First-principles data

Formula  Space group  Case  Functional  Remark  Result
α-alumina  R-3c  C-for-Al substitution, charge 0, C3 symmetry  r2SCAN  -  mean distance from C to 3 O neighbours (for the defect's C) 1.408 Å; net spin moment 1 μB
alpha-quartz SiO2  P3221  C on Si's site next to interstitial Na, charge +1, C1 symmetry  HSE06 at r2SCAN's lattice  -  mean distance from C to 3 O neighbours (for the defect's C) 1.375 Å
monoclinic hafnium oxide  P2_1/c  Sn-for-Hf substitution adjacent to a C-for-O substitution, charge +4, at a 3-fold site of O, C1 symmetry  r2SCAN  -  mean distance from C to 3 O neighbours (for the defect's C) 1.288 Å; net spin moment 0 μB
monoclinic zirconia  P2_1/c  C interstitial, charge +4, C1 symmetry  RPBE at r2SCAN's lattice  the structure may be metastable in r2SCAN  mean distance from C to 3 O neighbours (for the defect's C) 1.293 Å
monoclinic gallium oxide  -  C-for-O substitution, charge +4, at a 4-fold site of Ga and a 3-fold site of O, C1 symmetry  r2SCAN  further local modes may be missing  mean distance from C to 3 O neighbours (for the defect's C, 80-site cell, one k-point) 1.289 Å; net spin moment 0 μB